Computed values

| Formula | Theory | Rigidity modulus [GPa] | Elastic modulus (E) [GPa] |
|---|---|---|---|
| double perovskite strontium yttrium niobate | r2SCAN | 78 | 198 |